First-principles data

Within PBEsol ΔSCF on r2SCAN+rVV10 geometries, a C atom (in C7H18NSi, which has no bond to the surface; bonded to 2 H and 2 C; one of 2 alike) of reacted trimethyl(pyrrolidino)silane (turned into C7H18NSi (with H from the slab, with no bond to the surface)) on amorphous SiO2 surface with OH at an areal density of 4.1 nm⁻² (at a coverage of 0.69/nm²) (remark: not checked against measurements; one small patch, and a learned potential made the glass; the surface is metastable, as it has a lower form; other products may be lower) is found to have a core-level C 1s binding-energy shift (relative to C bonded to 2 H and 2 C in gaseous SiMe3(NC4H8)) of 0.12 eV.
Within PBEsol ΔSCF on r2SCAN+rVV10 geometries, a C atom (in C9H24HfN3; bonded to 2 H, N and C; one of 3 alike) of the adsorbed product of the step O-H* + Hf(NEtMe)4 → O-Hf(NEtMe)3* + HNEtMe on hydroxylated monoclinic HfO2(001), with 7.6 bridging OH per nm² (coverage 0.95 per nm²) (remark: not checked against measurements; the product may have lower forms) is found to have a C 1s core-level shift with respect to C bound to 2 H, N and C in gaseous TEMAH of -0.48 eV.
Within r2SCAN ΔSCF on r2SCAN+rVV10 geometries, a C atom (bonded to H, C and S; C-C 1.39 Å, C-S 1.70 Å) of intact adsorbed thiophene on bare alpha-Al2O3 (0001) (at a coverage of 0.73/nm²) (remark: not checked against measurements) is found to have a core-level C 1s binding-energy shift (relative to C bonded to H, C and S in gaseous thiophene) of 0.25 eV, an initial-state part of the C 1s shift (relative to C bonded to H, C and S in gaseous thiophene) of 1.33 eV and a final-state (screening) part of the C 1s shift (relative to C bonded to H, C and S in gaseous thiophene) of -1.08 eV.
Within PBEsol ΔSCF on r2SCAN+rVV10 geometries, a C atom (in C5H9O2; bonded to 2 C and O) of reacted acetylacetone (enol) (turned into C5H9O2 (with H from the slab, on Si)) on hydrogen-terminated silicon (111) with one hydrogen atom on each outermost silicon atom (at a coverage of 0.87/nm²) (remark: not checked against measurements; other products may be lower) is found to have a C 1s core-electron binding energy shift (ΔCEBE) relative to C attached to O and 2 C in gas-phase 2,4-pentanedione, with bond lengths to heavy atoms of 1.31, 1.38 and 1.49 Å of -2.07 eV.
Within RPBE ΔSCF on r2SCAN+rVV10 geometries, a C atom (bonded to 2 H and C, and to 3 Mo of the surface) of intact adsorbed C2H4 on 0.5 ML O(3-fold hollow)/Mo(110)-(2×1) (at a coverage of 0.89/nm²) (remark: not checked against measurements; a bond of the surface opens) is found to have a C 1s core-level shift relative to C bonded to 2 H and one C in gas-phase C2H4 after adding the work function of the adsorbate-free surface of -1.85 eV.
A C atom (bonded to 4 Si at 1.72 to 1.85 Å; 7.1 Å from the defect's centre; 1.8 Å into the 4H-SiC from the interface at the Si face (0001) of 4H-SiC) at interstitial H (charge -1; 5.3 Å into the amorphous SiO2 from the interface at the Si face (0001) of 4H-SiC) in a stack of nitrided SiO2 on the polar faces of 4H-SiC was studied in PBEsol ΔSCF on HSE06 geometries (remark: atoms' shifts narrowly missed their lab check; one small model of the interface; atoms move off their sites), where its defect-induced shift in the C 1s binding energy of the same atom equals -0.23 eV, its C 1s ΔBE, initial-state part (with defect minus without, same atom) equals -0.24 eV and its contribution of final-state screening to the carbon 1s XPS shift compared with the same atom without the defect equals 0.01 eV.
Within r2SCAN ΔSCF on r2SCAN+rVV10 geometries, a C atom (bonded to 3 H and O) of intact adsorbed MeOH on Ru(0001) with one hcp-bound O atom per four top-layer Ru atoms (2×2 periodicity) (at a coverage of 0.99/nm²) (remark: not checked against measurements) is found to have a core-level C 1s binding-energy shift (relative to C bonded to 3 H and O in gaseous MeOH, after adding the adsorbate-free surface's work function) of -0.95 eV, an initial-state part of the C 1s shift (relative to C bonded to 3 H and O in gaseous MeOH, after adding the adsorbate-free surface's work function) of 1.41 eV and a final-state (screening) part of the C 1s shift (relative to C bonded to 3 H and O in gaseous MeOH, after adding the adsorbate-free surface's work function) of -2.36 eV.
Within r2SCAN ΔSCF on r2SCAN+rVV10 geometries, a C atom (in C6H18HfN3; bonded to 3 H and N; one of 6 alike) of the adsorbed product of the step N-H* + Hf(NMe2)4 → N-Hf(NMe2)3* + HNMe2 on amorphous Si3N4 with 4.3 NH2 and 4.3 NH per nm² (coverage 0.86 per nm²) (remark: not checked against measurements; one small patch, and a learned potential made the glass; the surface is metastable, as it has a lower form; the product may have lower forms) is found to have a C 1s binding energy minus that of C bonded to 3 H and one N in Hf(NMe2)4 gas of -1.07 eV, an initial-state contribution to the C 1s core-level shift relative to C bonded to 3 H and N in gas-phase Hf(NMe2)4 of -0.23 eV and a screening contribution ΔE_scr to the C 1s XPS shift from C with 3 H and one N as nearest neighbours in Hf(NMe2)4 vapour of -0.84 eV.